Simulation summary

- CsSbS2 in P21/c, Cl_S defect (6-fold site), 6.25% Cl: PBE net spin moment of the cell 1.003 μB, largest spin moment on one atom 0.278 μB
- ordered CdSn0.5Ge0.5O3 in R3, v_Sn^× defect, 40-atom cell: LDA (remark: doubtful: the moment doesn't fit the electron count, so bands are partly filled on this k-mesh) net spin moment of the cell 3.868 μB, largest spin moment on one atom 0.495 μB